First-principles data

vacancy-ordered double perovskite K2TiCl6 (Fm-3m)
functional: DFT-LDA
E$_f$: -2.02 eV/atom
experiment: formation enthalpy -2.012 eV/atom